First-principles data

| compound | symmetry | theory | mean interband ε″ (800–2500 nm) |
|---|---|---|---|
| monoclinic PtY$_6$P$_2$Se$_3$ | C2/m | r2SCAN meta-GGA | 19 |
| monoclinic Pt$_2$OsLa$_6$Cl$_3$ | C2/m | r2SCAN+rVV10 | 17 |
| MgNi6Si4 | P-6m2 | r2SCAN meta-GGA | 39 |
| monoclinic RhRuTa$_2$ | C2/m | r2SCAN meta-GGA | 48 |
| Zr2C | Pnma | r2SCAN meta-GGA | 30 |
| V2ReRu | P4/mmm | r2SCAN meta-GGA | 46 |
| hexagonal Be$_3$Os$_2$Fe | P6$_3$/mmc | r2SCAN meta-GGA | 69 |
| tetragonal Pd$_7$LaAs$_2$ | I4/mmm | r2SCAN meta-GGA | 23 |
| rhombohedral Al$_4$AuLaGe$_2$ | R$\bar{3}$m | r2SCAN meta-GGA | 15 |
| hexagonal Sn$_3$Tb$_5$Li | P6$_3$/mcm | r2SCAN meta-GGA | 20 |
| CaYNi2As2 | P-3m1 | r2SCAN meta-GGA | 23 |
| tetragonal Ni$_2$La$_3$Si$_2$N$_3$ | I4/mmm | r2SCAN meta-GGA | 3.4 |
| hexagonal ScU$_3$Sb$_5$ | P6$_3$/mcm | r2SCAN+rVV10 | 24 |
| monoclinic Zn$_2$La$_3$Si$_2$ | C2/m | r2SCAN meta-GGA | 27 |
| YNiAl6 | P4/mmm | r2SCAN meta-GGA | 36 |
| Y3Ir9Sn3Si2 | P-62m | r2SCAN meta-GGA | 38 |
| tetragonal GaMn$_2$Hf$_3$ | P4/mmm | r2SCAN meta-GGA | 18 |
| tetragonal Ag$_2$ZrHf$_3$ | P4mm | r2SCAN meta-GGA | 32 |
| tetragonal CuTiP$_2$ | P4/nmm | r2SCAN meta-GGA | 24 |
| gamma2′-CdAu | - | r2SCAN meta-GGA | 20 |
| trigonal ZrHfN | P3m1 | r2SCAN meta-GGA | 20 |
| orthorhombic SnIr$_5$Zr$_2$ | Pbam | r2SCAN meta-GGA | 27 |
| tetragonal GaRhSc$_2$ | P4/mmm | r2SCAN meta-GGA | 28 |
| Ba3Pt2Ag4 | C2/m | r2SCAN meta-GGA | 15 |